Computed values

Crystal & Space group & Case & Method & Remark & Isotropic ²⁹Si hyperfine coupling a [MHz] & Axial ²⁹Si hyperfine coupling b (A∥ = a + 2b) [MHz] \\
\hline
4H-SiC & P63mc & Nb on Si's site, 4H polytype, charge -1, spin 1, on the quasi-cubic site of Si, about C3v symmetry, nucleus: Si with 4 C at 1.83 to 1.90 Å, 3.13 Å from the atom with the most spin, mean of 6 alike & PBEsol on HSE06 geometries & the isotropic part lacks core polarization & -24.6 & -1.02 \\